At the HSE06 level, a nanosheet of GeBi2S4 (R-3m) (2-layer stack) shows an ionisation energy of 6.4 eV.
At the PBEsol level, P substituting for C in tetragonal YC2 (I4/mmm) (1 in 16) shows a density of states within about 0.4 eV of the Fermi energy of 0.255 states/eV per atom.
At the HSEsol level, a film, in (010) orientation, of BeZnS2 (thickness ≈ 12 Å, indexed as {10-10} in the underlying hexagonal cell, Te substituted for the outermost S) shows an ionisation energy of 4.8 eV.
According to HISS, EuGa (C2/m) has a density of states within about 0.2 eV of the Fermi energy of 0.448 states/eV per atom, a spin polarization near the Fermi level of 5.05 % and a maximum spin magnetic moment on a single atom of 6.980 μ_B.
According to PBEsol, a La-on-Ca substitution in CaCuF5 (P-1) (site fraction 1/4) (remark: not the ground state) has an average distance from the dopant site to its 7 nearest neighbors of 2.356 angstrom.
At the r2SCAN level, a neutral Pd-on-Ni antisite (next to 3 Co and 9 Ni) in Co2PdNi6 (C2/m) (36-atom cell) shows a density of states within about 0.4 eV of the Fermi energy of 1.021 states/eV per atom, a spin polarization near the Fermi level of -73.05 %, a total magnetization of the cell of 33.83 μ_B and a maximum spin magnetic moment on a single atom of 2.047 μ_B.
According to HSE06, Nb2V2B3 (C2/m) has a calculated VBM–CBM gap of 0.0 eV.
According to rVV10, RuRh4 (I4/m) (remark: doubtful: it includes the strain energy of another functional's geometry) has a formation energy per atom of 0.0 eV per atom.